DFT (r2SCAN) gives ScZr in Pmmn, orthorhombic a wavelength (dip in reflectance) of 740 nm and a reflectance (dip in reflectance) of 53 %.